Computed values

Formula  Space group  Case  Functional  Surface energy per unit area [J/m²]
Cu2NiSr3  #63  (010) surface plane, treated as non-magnetic  GGA-PBEsol  0.4
Ba24SbN7F24  #8  (20-1) surface plane  r²SCAN  0.2
Hf8CaO17  #146  (10-11) surface plane  r²SCAN  1.4
chalcopyrite CdSiAs2  -  (101) surface plane  r²SCAN  0.8
AlRuLu2  #123  (104) surface plane  r²SCAN  1.6
IrBa2  #194  (10-12) surface plane  r2SCAN+rVV10  0.3
InYO3  #62  (121) surface plane  r²SCAN  1.3
ZrHf3O8  #1  (11-1) surface plane  r²SCAN  1.2